La2I3Br3 (P-6) was studied in r2SCAN+rVV10, where its formation energy per atom equals -2.0 eV per atom.